At the HSE level, CuGaO$_{3}$SSr$_{2}$ (P4/nmm) (+3.6% shear, axes [001] and [110]) shows an electron effective mass of 0.30 m0. At the r²SCAN level, InS (indium monosulfide) (Pnnm) shows an electron effective mass of 0.37 m0. Measurements on it find an electron mass of 0.4 m_e (orthorhombic). According to rVV10, Ge2H8N2 (P21/c) has an electron effective mass of 0.66 m0. At the r2SCAN+rVV10 level, C$_{4}$H$_{5}$ClN$_{2}$O$_{4}$ (P2$_{1}$/c) (at a pressure of 3 GPa) shows an electron effective mass of 3.20 m0.